Computed values

gaseous InCl2(iPr-amd)⁺, doublet, cation of: dichloro(N,N'-diisopropylacetamidinato)indium
functional: ωB97X-D3(BJ)
In(center)–Cl(ligand) distance: 2.272 Å
In(center)–N(ligand) distance: 2.255 Å
θ(Cl–In–Cl): 134 °
smallest Cl–In–N bond angle: 109 °
maximum Cl–In–N valence angle: 111 °
θ(N–In–N): 58 °

gas-phase insertion pathway from InCl₃ + GeH₂ to In(GeH₂Cl)Cl₂
functional: ωB97X-D3(BJ)
distance between the In and Cl atoms of the reacting bond in the first reactant: 2.28 Å
In–Cl Mayer bond order in the first reactant (reacting bond): 1.06
Hirshfeld atomic charge on indium in reactant 1: 0.67 e

gas-phase proton-transfer reaction In(CH₃O)Cl₂ + CH₃OH → In(CH₃O)₂Cl + HCl
functional: ωB97X-D3(BJ)
distance between the In and Cl atoms of the reacting bond in the first reactant: 2.30 Å
In–Cl Mayer bond order in the first reactant (reacting bond): 1.03
Hirshfeld atomic charge on indium in reactant 1: 0.72 e
R_H–O (reacting bond in reactant 2): 0.96 Å
second-reactant Mayer bond order for the H–O bond that undergoes reaction: 0.98

the product complex of the gas-phase ligand exchange InCl3 + SiF4 → InCl2F + SiClF3, singlet
functional: ωB97X-D3(BJ)
interatomic distance R(In-Cl) for the bond cleaved during the reaction: 3.99 Å
Mayer bond order for the indium–chlorine bond that undergoes cleavage in the reaction: 0.00
interatomic distance R(Si-F) for the bond cleaved during the reaction: 2.96 Å
Mayer bond order for the silicon–fluorine bond that undergoes cleavage in the reaction: 0.05
separation of the indium and fluorine atoms between which the reaction forms a bond: 1.95 Å
Mayer bond order of the In–F bond formed in the reaction: 0.78